Calculated properties

* AsPd5Sb (P4/mmm): DFT (r2SCAN) mean Bader charge (Pd) -0.14 e, mean Bader charge (Sb) 0.53 e, mean Bader charge (As) 0.17 e
* Cs2CoPd2Se4 (Fmmm): r2SCAN+rVV10 mean Bader charge (Cs) 0.79 e, mean Bader charge (Co) 0.52 e, mean Bader charge (Pd) 0.08 e, mean Bader charge (Se) -0.56 e
* Ba2O6TiZr (Fm-3m): DFT (r2SCAN) mean Bader charge (Ba) 1.57 e, mean Bader charge (Zr) 2.61 e, mean Bader charge (Ti) 2.35 e, mean Bader charge (O) -1.35 e
* δ-tungsten(VI) oxide: DFT (r2SCAN) mean Bader charge (W) 3.18 e, mean Bader charge (O) -1.06 e
* Ba4FeNbO8 (P2_1/c): r2SCAN+U mean Bader charge (Ba) 1.57 e, mean Bader charge (Fe) 1.70 e, mean Bader charge (Nb) 2.79 e, mean Bader charge (O) -1.35 e
* UCoAl (P-62m): DFT (r2SCAN) mean Bader charge (U) 1.01 e, mean Bader charge (Co) -2.05 e, mean Bader charge (Al) 1.04 e
* F9NaNp2 (Pnma): r2SCAN+U mean Bader charge (Na) 0.93 e, mean Bader charge (Np) 2.89 e, mean Bader charge (F) -0.75 e
* mercury(I) hydride (HgH) (Fddd): r2SCAN+rVV10 mean Bader charge (Hg) 0.01 e, mean Bader charge (H) -0.01 e